Calculations on a neutral Li interstitial in Sn2SiC (R3m) (28-atom cell) with PBE yield a density of states within about 0.4 eV of the Fermi level of 0.257 states/eV per atom.
Calculations on a 2D sheet of ReMoS$_{2}$Se$_{2}$ (C2/m) (layer count 1) with optB86b-vdW (remark: doubtful) yield a work function of 4.3 eV.
With LDA, we obtain for Li$_{2}$TaNbO$_{6}$ (R3) a volume of 10 Å³ per atom.
Calculations on the (001) surface of MnCu5 (P2/m) (19.0 Å film) with PBE yield a work function of 4.6 eV.
With rSCAN, we obtain for HfZr$_{3}$O$_{8}$ (Amm2) a theoretical widest gap near the Fermi level of 4.662 eV and a theoretical gap between filled and empty levels of 4.662 eV.
Calculations on a neutral strontium vacancy (V$_{\mathrm{Sr}}$) in SrAg$_{4}$AsSb (R3m) (28-atom supercell, elemental reference states) with MACE-MPA-0 (machine-learned potential) yield a formation energy of 3.0 eV.
With LDA, we obtain for a 2D sheet of B$_{2}$CTe (P3m1) (layer count 1) a density of states within about 0.2 eV of the Fermi level of 0.265 states/eV per atom.
With BLYP, we obtain for Cr2AsSb (P-6m2) a net magnetic moment of 1.4 μB per atom.
Calculations on TiWCo4 (P-6m2) with EAM (force field) yield a bulk modulus of 190 GPa.
With SevenNet-l3i5 (machine-learned potential), we obtain for BiSb$_{5}$As$_{6}$ (Cm) a shear modulus (Hill average) of 12.22 GPa, a Young's modulus (Hill average) of 31.84 GPa, a highest zone-centre vibration of the computed cell of 204.5 cm⁻¹ and an energy of mixing from SbAs and BiAs in the C2/m structure of 0.985 meV/atom.
Calculations on MgNiO$_{2}$(11$\bar{2}$0) surface (R$\bar{3}$m) (7.5 Å thin film) with LDA yield a largest spin moment on one atom of 1.469 μB.
Calculations on Sr$_{4}$AlGaTa$_{2}$O$_{12}$ (P4/m) with PBEsol yield an energy of mixing from Sr2GaTaO6 and Sr2AlTaO6 in the P4/mcc structure of 0.472 meV/atom.
Calculations on a 2D sheet of CdI2-type titanium ditelluride (layer count 1) with optB86b-vdW (remark: doubtful: it includes the strain energy of another functional's geometry) yield a formation energy of -0.6 eV per atom.
Calculations on a neutral tantalum vacancy (V$_{\mathrm{Ta}}$) (site 2 of 2) in Ta$_{2}$Nb$_{4}$C$_{3}$ (Cm) (27-site supercell) with r2SCAN yield a density of states within about 0.4 eV of the Fermi level of 0.425 states/eV per atom.
Calculations on a neutral beryllium vacancy (Vac$_{\mathrm{Be}}$) in Be$_{4}$TiV (F$\bar{4}$3m) (24-atom supercell, elemental reference states) with PBEsol yield a formation energy of 2.4 eV.
Calculations on Sr$_{3}$Ca$_{3}$Au$_{2}$ZnHg (Amm2) with PET-OMAD-S (machine-learned potential) yield a volume of 30 Å³ per atom.
Calculations on ZnHgSSe(11$\bar{2}$0) surface (P3m1) (6.2 Å thin film) with HSE06 yield an ionization potential of 6.5 eV.
With PBE, we obtain for a (10$\bar{1}$0)-oriented slab of TaNb$_{2}$N$_{3}$ (thickness ≈ 7 Å, indexed as {11-20} in the underlying hexagonal cell, As substituted for the outermost N) a mean distance to the nearest neighbour of 2.309 Å, a height between the outermost atoms of 7.703 Å and a distance from a replaced site to the nearest atom of the rest of the film of 2.709 Å.
With PBE, we obtain for a (110)-oriented slab of AlNi (approximately 10 Å thick, with Sn on the outermost Al sites) a density of states within about 0.2 eV of the Fermi level of 0.453 states/eV per atom.
With r2SCAN, we obtain for Bi substituting for Se in PdSe2 (Pa-3) (1 in 16) (remark: doubtful: it includes the strain energy of another functional's geometry) a substitution energy of -0.2 eV.
With PBE, we obtain for NiZnSn$_{8}$(100) surface (C222) (9.7 Å thin film) a work function of 4.2 eV.
Calculations on InGa2PSb2 (P3m1) with PBE+D3(BJ) yield a density of states within about 0.2 eV of the Fermi level of 0.100 states/eV per atom.
With PET-OMat-S (machine-learned potential), we obtain for a neutral aluminum-on-gallium antisite (Al$_{\mathrm{Ga}}$) in Li$_{2}$GaAlGe$_{2}$ (R3m) (24-atom supercell, elemental reference states) a formation energy of -0.1 eV.
Calculations on GeSn2N4 (Pm) with PBE yield a mean electron effective mass of 0.16 electron masses.
Calculations on a 2D sheet of W$_{2}$SSe$_{3}$ (C2/m) (2L) with LDA yield an ionization potential of 5.5 eV.
Calculations on a (100)-oriented slab of HfTiSi$_{2}$ (about 7 Å thick, orientation given in the ordered crystal's axes, with niobium in place of the outermost titanium) with PBEsol yield a density of states within about 0.2 eV of the Fermi level of 0.658 states/eV per atom.
Calculations on BaTa2O6 (Pbam) with PBEsol yield a formation energy of -3.1 eV per atom.
Calculations on a neutral zirconium vacancy (V$_{\mathrm{Zr}}$) in HfZrN$_{2}$I$_{2}$ (R3m) (24-atom supercell, elemental reference states) with PBEsol (remark: doubtful: it includes the strain energy of another functional's geometry) yield a formation energy of 9.5 eV.
Calculations on a fluorine-on-oxygen substitution (F$_{\mathrm{O}}$) (site 2 of 3) in molybdenum(VI) oxide-II (P2$_{1}$/m) (8.33% F-doped) with LDA yield a theoretical gap between filled and empty levels of 0.000 eV.
Calculations on a (100)-oriented slab of bismuth arsenide (approximately 11 Å thick) with r2SCAN yield a density of states within about 0.2 eV of the Fermi level of 0.105 states/eV per atom.
Calculations on Mn4Co3NiAl4Si4 (P-43m) with PBE yield a formation energy of -0.4 eV per atom.
With optB88-vdW, we obtain for HfZr$_{2}$N$_{3}$(10$\bar{1}$0) surface (P$\bar{3}$m1) (8.3 Å thin film) a density of states within about 0.2 eV of the Fermi level of 0.506 states/eV per atom.